Simulation summary

| formula | space group | system | functional | remark | result |
|---|---|---|---|---|---|
| BeAg2SiSe4 | I-4 | Mn substituting for Ag (site 1 of 2), 25% Mn | DFT (r2SCAN) | - | total spin magnetic moment of the cell 4.042 μ_B; largest single-site spin moment (m_max) 4.085 μ_B |
| MgZn2O3 | Pmn2_1 | neutral Mg vacancy, 48-atom cell | DFT-PBEsol | doubtful: the moment doesn't fit the electron count, so bands are partly filled on this k-mesh | total spin magnetic moment of the cell 1.8 μ_B; largest single-site spin moment (m_max) 0.237 μ_B |
| Sr2H3B5O11 | C2 | neutral B self-interstitial, 42-atom cell | r2SCAN+D3(BJ) | - | total spin magnetic moment of the cell 1 μ_B; largest single-site spin moment (m_max) 0.174 μ_B |
| beta-MnB4O7 | - | B-site Si (site 1 of 2), 1 in 16 | EV93 | - | total spin magnetic moment of the cell 19 μ_B; largest single-site spin moment (m_max) 4.352 μ_B |
| kesterite Cu2ZnGeTe4 | - | Ge-site Co, 1 in 4 | r2SCAN+rVV10 | doubtful: the moment doesn't fit the electron count, so bands are partly filled on this k-mesh | total spin magnetic moment of the cell 1.712 μ_B; largest single-site spin moment (m_max) 2.075 μ_B |
| rhombohedral BiFeO3 | R3c | Cl substituting for O, 1 in 18 | vdW-DF-cx | doubtful | total spin magnetic moment of the cell 0.333 μ_B; largest single-site spin moment (m_max) 3.594 μ_B |
| ordered Cs0.5Li0.5I | Immm | neutral Cs vacancy, 32-atom cell | DFT (r2SCAN) | doubtful: the moment doesn't fit the electron count, so bands are partly filled on this k-mesh | total spin magnetic moment of the cell 0.813 μ_B; largest single-site spin moment (m_max) 0.097 μ_B |
| Zr3AgZn2 | P4/mmm | Zr-site vanadium (13-fold site), 1 in 12 | WC | doubtful | total spin magnetic moment of the cell 1.623 μ_B |
| CdHgZnSe3 | P3m1 | Zn-site Cu (site 1 of 2), 1 in 6 | DFT-PBEsol | doubtful: the moment doesn't fit the electron count, so bands are partly filled on this k-mesh | total spin magnetic moment of the cell 0.709 μ_B; largest single-site spin moment (m_max) 0.165 μ_B |
| MgI2 | P3m1 | S substituting for I (site 3 of 6), 1 in 24 | PBEsol+SOC | - | total spin magnetic moment of the cell 0.975 μ_B; largest single-site spin moment (m_max) 0.344 μ_B; maximum absolute site-resolved orbital moment m_orb 0.010 μ_B |
| Mg2CuInSe4 | Cm | In-site Sn, 1 in 6 | DFT (r2SCAN) | doubtful: the moment doesn't fit the electron count, so bands are partly filled on this k-mesh | total spin magnetic moment of the cell 0.750 μ_B; largest single-site spin moment (m_max) 0.113 μ_B |
| La4SSe5 | Immm | neutral La vacancy (next to 6 Se), 30-atom cell | hybrid DFT (HSE06) | doubtful | total spin magnetic moment of the cell 0.000 μ_B; largest single-site spin moment (m_max) 0.000 μ_B |
| SrMgSe2 | R-3m | Sr-site La, 1 in 7 | DD-r2SCANH | doubtful | total spin magnetic moment of the cell 0.250 μ_B; largest single-site spin moment (m_max) 0.067 μ_B |
| zinc-blende ZnTe | - | Zn-site Zr, 1 in 16 | DFT (LDA) | doubtful: the moment doesn't fit the electron count, so bands are partly filled on this k-mesh | total spin magnetic moment of the cell 1.746 μ_B; largest single-site spin moment (m_max) 0.913 μ_B |
| ZnAl4O7 | C2/c | neutral Zn on the Al site (site 2 of 2), 48-atom cell | DFT (r2SCAN) | doubtful: the cell isn't fully relaxed | total spin magnetic moment of the cell 1 μ_B; largest single-site spin moment (m_max) 0.267 μ_B |
| CsGaSe2 | C2 | neutral Ga vacancy (site 2 of 2), 32-atom cell | r2SCAN+rVV10 | - | total spin magnetic moment of the cell 1 μ_B; largest single-site spin moment (m_max) 0.168 μ_B |
| Pd6ZnIn5 | C2/m | Pd-site Co (next to 7 In, 6 Pd and 1 Zn), 1 in 12 | HISS | doubtful | total spin magnetic moment of the cell 1.962 μ_B |
| HfSn2SiO8 | I-4m2 | neutral Si vacancy, 48-atom cell | vdW-DF-cx | - | total spin magnetic moment of the cell 4 μ_B; largest single-site spin moment (m_max) 0.725 μ_B |
| ZrPdAs | P6_3/mmc | Zr-site Ti (site 1 of 2), 1 in 16 | r2SCAN+D3(BJ)-ATM | doubtful: the moment doesn't fit the electron count, so bands are partly filled on this k-mesh | total spin magnetic moment of the cell 0.555 μ_B; largest single-site spin moment (m_max) 0.836 μ_B |
| GdTlSe2 | R-3m | Tl-site Hg, 1 in 7 | DFT (r2SCAN) | doubtful | total spin magnetic moment of the cell 49 μ_B; largest single-site spin moment (m_max) 7.022 μ_B |
| α-Ga2O3 | R-3c | Cd substituting for Ga, 1 in 28 | DFT (LDA) | - | total spin magnetic moment of the cell 0.999 μ_B; largest single-site spin moment (m_max) 0.101 μ_B |
| LiAlO2 | I41/amd | Hg substituting for Al, 1 in 10 | DFT (r2SCAN) | - | total spin magnetic moment of the cell 1 μ_B; largest single-site spin moment (m_max) 0.223 μ_B |
| Sb2VO5 | P-1 | Bi substituting for Sb, 1 in 8 | PBEsol+SOC | - | total spin magnetic moment of the cell 0.007 μ_B; largest single-site spin moment (m_max) 0.879 μ_B; maximum absolute site-resolved orbital moment m_orb 0.011 μ_B |
| cubic CdTe | - | Cd-site Nb, 12.5% Nb | DFT (LDA) | - | total spin magnetic moment of the cell 2.926 μ_B; largest single-site spin moment (m_max) 1.604 μ_B |
| ordered In0.5Al0.5N | Pmm2 | In-site Cd (site 1 of 2), 1 in 12 | DFT-PBEsol | doubtful: the moment doesn't fit the electron count, so bands are partly filled on this k-mesh | total spin magnetic moment of the cell 0.777 μ_B; largest single-site spin moment (m_max) 0.149 μ_B |
| Ba2LaRuO6 | P-1 | O-site N (site 3 of 3), 1 in 24 | DFT (r2SCAN) | not the ground state | total spin magnetic moment of the cell 9 μ_B |
| β-Y2Si2O7 | - | Si-site vanadium, 1 in 6 | r2SCAN+rVV10 | - | total spin magnetic moment of the cell 1 μ_B; largest single-site spin moment (m_max) 0.774 μ_B |
| Sc4Al3N7 | Cm | neutral Al vacancy (site 3 of 3), 42-atom cell | optB88-vdW | doubtful: the moment doesn't fit the electron count, so bands are partly filled on this k-mesh | total spin magnetic moment of the cell 1.126 μ_B; largest single-site spin moment (m_max) 0.188 μ_B |
| spinel Lu2MnSe4 | - | Se-site S, 6.25% S | DFT (r2SCAN) | - | total spin magnetic moment of the cell 20 μ_B; largest single-site spin moment (m_max) 4.480 μ_B |
| elpasolite K2NaCrF6 | - | neutral K vacancy, 30-atom cell | DFT (r2SCAN) | - | total spin magnetic moment of the cell 8 μ_B; largest single-site spin moment (m_max) 2.437 μ_B |
| delafossite AgAlO2 | R-3m | O-site P, 1 in 26 | PBE0 | - | total spin magnetic moment of the cell 1 μ_B; largest single-site spin moment (m_max) 0.382 μ_B |
| Ca2Mn2O2SSe | P1 | Mn-site Cu (9-fold site), 1 in 8 | DFT-PBEsol | doubtful: it relaxed to a cell whose proportions differ from the given one's by over 8% | total spin magnetic moment of the cell 4 μ_B; largest single-site spin moment (m_max) 3.511 μ_B |